First-principles data

Task: estimate the r2SCAN result for Sr4Mg3Al in P4/mmm.
Answer: density of states within about 0.2 eV of the Fermi energy 0.746 states/eV per atom

Task: estimate the HSE06 result for Heusler ZrNi2Ga (110) in Fm-3m (6.4 Å thick film) (remark: doubtful).
Answer: density of states within about 0.2 eV of the Fermi energy 0.321 states/eV per atom

Q: What does PBEsol give for the (110) surface of Ru2IrSi3 in P4/mmm (8.3 Å film) (remark: doubtful)?
A: The density of states within about 0.2 eV of the Fermi energy is 0.269 states/eV per atom.

Q: What does WC give for TaPt8 (110) in I4/mmm (17.7 Å thick film)?
A: The density of states within about 0.2 eV of the Fermi energy is 0.961 states/eV per atom.